Calculated properties

crystal, symmetry, system, functional, remark, result
MoRu₄Co₃, #35, under 3 GPa, PBEsol+DMFT, -, largest lasting magnetic moment of any d shell in the paramagnetic regime 0.368 μ_B; max. instantaneous d moment 1.777 μ_B; quasiparticle mass enhancement factor m*/m_b 1.450
CaAuGa₆, #123, -, MACE-MPA-0 (machine-learned potential), without LO-TO splitting, highest optical phonon frequency at Γ 219 cm^-1
KZn4As3, P4/mmm, -, HSE06 hybrid DFT, -, computed min. direct gap 0.809 eV
Ag₂GeS₃, #9, -3% (001) biaxial strain, DFT (PBEsol), -, ΔE vs. the undeformed cell 11.43 meV/atom; avg. in-plane stress (+ = tension) -2.595 GPa
AgCu₄In₃, #156, -, r2SCAN meta-GGA, doubtful, density of electronic states g(E) within roughly 0.2 eV on either side of the Fermi level 0.315 states/eV per atom
AlHfTi₂N₄, #10, -, PET-OMat-S (machine-learned potential), -, Hill-averaged shear modulus G_H 158.8 GPa; isotropic Young's modulus in the Voigt–Reuss–Hill (VRH) scheme 393.1 GPa; isotropic Poisson ratio (VRH) 0.237; v_L (polycrystal) 7.885 km s⁻¹; v_t (polycrystal) 4.627 km s⁻¹; θ_D from the mean sound velocity 709.0 K
NaFeP, #129, -, MACE-MPA-0 (machine-learned potential), without LO-TO splitting, highest optical phonon frequency at Γ 339 cm^-1
Zr3PtGa5, P-62m, -, DFT (PBEsol), -, E_form -0.71 eV per atom